Calculated properties

Within PBEsol (partly with r2SCAN force constants) + T-matrix and Boltzmann transport, La on Be's site in wurtzite BeO (space group P63mc) (charge +1, no free-carrier scattering, 1e20 defects/cm³) (remark: the same calculation in r2SCAN missed its lab check on dopants that give free carriers; the defect's scattering is probably a little low) is found to have a mean phonon relaxation rate due to defect scattering at 3 THz of 300 ns⁻¹, a mean phonon relaxation rate due to defect scattering at 4 THz of 160 ns⁻¹, a mean phonon relaxation rate due to defect scattering at 6 THz of 66 ns⁻¹, a mean phonon relaxation rate due to defect scattering at 8 THz of 90 ns⁻¹, a mean phonon relaxation rate due to defect scattering at 12 THz of 160 ns⁻¹ and a mean phonon relaxation rate due to defect scattering at 16 THz of 190 ns⁻¹.
Within PBEsol (partly with r2SCAN force constants) + T-matrix and Boltzmann transport, interstitial N in 3C-SiC (space group F-43m) (charge +1, 2 unpaired electrons, no free-carrier scattering, 1e20 defects/cm³) (remark: the same calculation in r2SCAN missed its lab check on dopants that give free carriers; the defect's scattering is probably a little low; leaves out scattering by the defect's spin or reorientation; from a small supercell, whose images affect the defect strongly) is found to have a mean phonon relaxation rate due to defect scattering at 2 THz of 0.68 ns⁻¹, a mean phonon relaxation rate due to defect scattering at 3 THz of 6.0 ns⁻¹, a mean phonon relaxation rate due to defect scattering at 4 THz of 62 ns⁻¹, a mean phonon relaxation rate due to defect scattering at 6 THz of 87 ns⁻¹, a mean phonon relaxation rate due to defect scattering at 8 THz of 110 ns⁻¹ and a mean phonon relaxation rate due to defect scattering at 12 THz of 61 ns⁻¹.
Within r2SCAN + T-matrix and Boltzmann transport, zinc-site vanadium in wurtzite zinc oxide (space group P63mc) (defect conc. 1E20/cm3, q = +1, 2 unpaired e⁻, excl. free-carrier scattering) (remark: this method missed its lab check on dopants that give free carriers; the defect's scattering is probably a little low; leaves out scattering by the defect's spin or reorientation) is found to have a mean phonon relaxation rate due to defect scattering at 1.5 THz of 0.59 ns⁻¹, a mean phonon relaxation rate due to defect scattering at 2 THz of 1.7 ns⁻¹, a mean phonon relaxation rate due to defect scattering at 3 THz of 15 ns⁻¹ and a mean phonon relaxation rate due to defect scattering at 4 THz of 12 ns⁻¹.
Within r2SCAN + T-matrix and Boltzmann transport, selenium-site tin (Sn_{Se}) in zinc-blende ZnSe (space group F-43m) (neutral defect with 2 unpaired electrons, concentration 1 × 10²⁰ cm⁻³) (remark: this method missed its lab check; leaves out scattering by the defect's spin or reorientation; rough, as its electronic state depends on the k-points; rough, as a distortion around the defect is nearly unstable) is found to have a mean phonon relaxation rate due to defect scattering at 0.5 THz of 43 ns⁻¹, a mean phonon relaxation rate due to defect scattering at 1 THz of 78 ns⁻¹, a mean phonon relaxation rate due to defect scattering at 1.5 THz of 75 ns⁻¹, a mean phonon relaxation rate due to defect scattering at 2 THz of 71 ns⁻¹ and a mean phonon relaxation rate due to defect scattering at 3 THz of 51 ns⁻¹.
Within r2SCAN + T-matrix and Boltzmann transport, oxygen-site boron (B_{O}) in B1 magnesium oxide (neutral defect with 3 unpaired electrons, concentration 1 × 10²⁰ cm⁻³) (remark: this method missed its lab check; leaves out scattering by the defect's spin or reorientation) is found to have a mean phonon relaxation rate due to defect scattering at 2 THz of 0.076 ns⁻¹, a mean phonon relaxation rate due to defect scattering at 3 THz of 0.48 ns⁻¹, a mean phonon relaxation rate due to defect scattering at 4 THz of 1.9 ns⁻¹, a mean phonon relaxation rate due to defect scattering at 6 THz of 18 ns⁻¹, a mean phonon relaxation rate due to defect scattering at 8 THz of 140 ns⁻¹ and a mean phonon relaxation rate due to defect scattering at 12 THz of 140 ns⁻¹.
Indium-site gadolinium (Gd_{In}) in zinc-blende indium arsenide (defect conc. 1E20/cm³, charge 0) was studied in PBEsol (partly with r2SCAN force constants) + T-matrix and Boltzmann transport (remark: the same calculation in r2SCAN missed its lab check; the host's gap nearly or wholly closes in this functional), where its mean phonon relaxation rate due to defect scattering at 0.5 THz equals 0.57 ns⁻¹, its mean phonon relaxation rate due to defect scattering at 1 THz equals 59 ns⁻¹, its mean phonon relaxation rate due to defect scattering at 1.5 THz equals 53 ns⁻¹ and its mean phonon relaxation rate due to defect scattering at 2 THz equals 32 ns⁻¹.
Indium-site tantalum (Ta_{In}) in ZnInGaO4 (indium gallium zinc oxide) (space group R3m) (ordered host, 1×10²⁰ defects per cm³ in charge state +2, excluding free-carrier scattering) was studied in HSE06 (partly with r2SCAN force constants) + T-matrix and Boltzmann transport (remark: the same calculation in r2SCAN missed its lab check on dopants that give free carriers; the defect's scattering is probably a little low; the real, disordered material conducts heat much less well), where its mean phonon relaxation rate due to defect scattering at 1 THz equals 0.35 ns⁻¹, its mean phonon relaxation rate due to defect scattering at 1.5 THz equals 3.0 ns⁻¹ and its mean phonon relaxation rate due to defect scattering at 2 THz equals 51 ns⁻¹.
Within HSE06 (partly with r2SCAN force constants) + T-matrix and Boltzmann transport, interstitial P in bixbyite In2O3 (space group Ia-3) (charge +5, no free-carrier scattering, 1e20 defects/cm³) (remark: the same calculation in r2SCAN missed its lab check on dopants that give free carriers; the defect's scattering is probably a little low; rough, as an atom is too loosely held to be harmonic) is found to have a mean phonon relaxation rate due to defect scattering at 0.5 THz of 2.1 ns⁻¹, a mean phonon relaxation rate due to defect scattering at 1 THz of 100 ns⁻¹, a mean phonon relaxation rate due to defect scattering at 1.5 THz of 220 ns⁻¹, a mean phonon relaxation rate due to defect scattering at 2 THz of 230 ns⁻¹, a mean phonon relaxation rate due to defect scattering at 3 THz of 230 ns⁻¹ and a mean phonon relaxation rate due to defect scattering at 4 THz of 220 ns⁻¹.
The nickel interstitial (Ni_{i}) in diamond (carbon) (q = +1, S = 1/2, n_def = 1 × 10²⁰ cm⁻³, no scattering by free electrons or holes) was studied in r2SCAN + T-matrix and Boltzmann transport (remark: this method missed its lab check on dopants that give free carriers; leaves out scattering by the defect's spin or reorientation; rough, as its electronic state depends on the k-points; rough, as an atom is too loosely held to be harmonic), where its mean phonon relaxation rate due to defect scattering at 4 THz equals 57 ns⁻¹, its mean phonon relaxation rate due to defect scattering at 6 THz equals 250 ns⁻¹, its mean phonon relaxation rate due to defect scattering at 8 THz equals 130 ns⁻¹, its mean phonon relaxation rate due to defect scattering at 12 THz equals 230 ns⁻¹, its mean phonon relaxation rate due to defect scattering at 16 THz equals 210 ns⁻¹ and its mean phonon relaxation rate due to defect scattering at 24 THz equals 190 ns⁻¹.
Boron-site iron (Fe_{B}) in zinc-blende boron nitride (defect conc. 1E20/cm3, q = -2, 3 unpaired e⁻, excl. free-carrier scattering) was studied in r2SCAN + T-matrix and Boltzmann transport (remark: this method missed its lab check on dopants that give free carriers; the defect's scattering is probably a little low; leaves out scattering by the defect's spin or reorientation), where its mean phonon relaxation rate due to defect scattering at 3 THz equals 0.63 ns⁻¹, its mean phonon relaxation rate due to defect scattering at 4 THz equals 3.0 ns⁻¹, its mean phonon relaxation rate due to defect scattering at 6 THz equals 180 ns⁻¹, its mean phonon relaxation rate due to defect scattering at 8 THz equals 170 ns⁻¹, its mean phonon relaxation rate due to defect scattering at 12 THz equals 86 ns⁻¹ and its mean phonon relaxation rate due to defect scattering at 16 THz equals 150 ns⁻¹.
Within PBEsol (partly with r2SCAN force constants) + T-matrix and Boltzmann transport, Ni on Al's site in zinc-blende AlAs (space group F-43m) (neutral, 3 unpaired electrons, 1e20 defects/cm³) (remark: the same calculation in r2SCAN missed its lab check; leaves out scattering by the defect's spin or reorientation) is found to have a mean phonon relaxation rate due to defect scattering at 0.5 THz of 0.018 ns⁻¹, a mean phonon relaxation rate due to defect scattering at 1 THz of 0.30 ns⁻¹, a mean phonon relaxation rate due to defect scattering at 1.5 THz of 1.6 ns⁻¹, a mean phonon relaxation rate due to defect scattering at 2 THz of 8.3 ns⁻¹, a mean phonon relaxation rate due to defect scattering at 3 THz of 36 ns⁻¹ and a mean phonon relaxation rate due to defect scattering at 4 THz of 44 ns⁻¹.
The phosphorus interstitial (P_{i}) in baddeleyite-type hafnium oxide (q = +3, defect density 1×10²⁰ cm⁻³, without phonon-carrier scattering) was studied in PBEsol (partly with r2SCAN force constants) + T-matrix and Boltzmann transport (remark: the same calculation in r2SCAN missed its lab check on dopants that give free carriers; the defect's scattering is probably a little low; the host's anharmonic force constants fit less well than usual), where its mean phonon relaxation rate due to defect scattering at 1.5 THz equals 7.3 ns⁻¹, its mean phonon relaxation rate due to defect scattering at 2 THz equals 26 ns⁻¹, its mean phonon relaxation rate due to defect scattering at 3 THz equals 110 ns⁻¹, its mean phonon relaxation rate due to defect scattering at 4 THz equals 140 ns⁻¹, its mean phonon relaxation rate due to defect scattering at 6 THz equals 160 ns⁻¹ and its mean phonon relaxation rate due to defect scattering at 8 THz equals 200 ns⁻¹.